Te replacing O (Te_O) in baddeleyite-type hafnium(IV) oxide (on O bonded to 3 Hf at 2.08 Å on average, magnetization 0 μB per cell at charge +2 and 1 μB per cell at charge +1) was studied in DD-r2SCAN (remark: it has rearranged away from the named sites; a lower electronic state was found; one charge is never the lowest (negative U); the host also self-traps holes; such barriers missed their lab check, and real ones can be far lower), where its hole capture barrier E_b (classical, CCD, initial charge state q = +1) equals 0.83 eV and its Marcus barrier height for hole trapping at the defect with charge +1 equals 0.39 eV.